Calculations on HfTi2Ge (Cmcm, orthorhombic) with DFT-r2SCAN yield a density of 8.14 g/cm³, an energy above the lowest-energy combination of other phases of -1 meV atom⁻¹, a cohesive energy (E_coh) of 5.46 eV atom⁻¹ and a density of states at the Fermi level of 0.69 per eV per atom.

Calculations on Sm2MnTiO6 (P2_1/c, monoclinic) with r2SCAN+U yield a density of 6.82 g/cm³ and an energy above the lowest-energy combination of other phases of -10 meV atom⁻¹.

With DFT-r2SCAN, we obtain for YAlTeO6 (P-31c, trigonal) a density of 5.28 g/cm³, an energy above the lowest-energy combination of other phases of -11 meV atom⁻¹ and a cohesive energy (E_coh) of 5.60 eV atom⁻¹.

With DFT-r2SCAN, we obtain for MoSn2 (P6_222, hexagonal) a density of 8.86 g/cm³, an energy above the lowest-energy combination of other phases of 61 meV atom⁻¹, a cohesive energy (E_coh) of 3.99 eV atom⁻¹ and a density of states at the Fermi level of 0.40 per eV per atom.

With DFT-r2SCAN, we obtain for Pu2C3-type yttrium sesquicarbide a density of 5.07 g/cm³, an energy above the lowest-energy combination of other phases of 70 meV atom⁻¹, a cohesive energy (E_coh) of 6.61 eV atom⁻¹ and a density of states at the Fermi level of 0.24 per eV per atom. As measured, it has a density of 5.09 g/cm³ (Pu2C3 type, X-ray density; prepared at 70 kbar, 1300 C, X-ray diffraction).

Calculations on RbAuTe2 (P4/mbm, tetragonal) with r2SCAN+rVV10 yield a density of 6.38 g/cm³, an energy above the lowest-energy combination of other phases of -19 meV atom⁻¹ and a cohesive energy (E_coh) of 2.98 eV atom⁻¹.

Calculations on CsDyBeTe3 (Cmcm, orthorhombic) with DFT-r2SCAN yield a density of 5.33 g/cm³ and an energy above the lowest-energy combination of other phases of 16 meV atom⁻¹.

Calculations on Pd6Ag3As (C2/m, monoclinic) (without spin polarization) with DFT-r2SCAN yield a density of 10.92 g/cm³, a cohesive energy (E_coh) of 3.77 eV atom⁻¹ and a density of states at the Fermi level of 0.398 per eV per atom.